According to rVV10, TaCoTe5 in Cmcm, No. 63 (remark: doubtful) has a DOS near E_F (about ±0.4 eV) of 0.644 states/eV per atom. According to r²SCAN+rVV10, VMo2TaSe8 in P3m1, No. 156 (remark: doubtful: the average over energy may be far from the value at the Fermi level itself, and can even change the other way) has a DOS near E_F (about ±0.4 eV) of 0.199 states/eV per atom. At the DFT-LDA level, TaTiW2 in P4_2/mmc, No. 131 shows a DOS near E_F (about ±0.4 eV) of 1.159 states/eV per atom. According to r²SCAN+SOC, In5Ga3Bi8 in C2/m, No. 12 (remark: doubtful) has a DOS near E_F (about ±0.4 eV) of 0.501 states/eV per atom.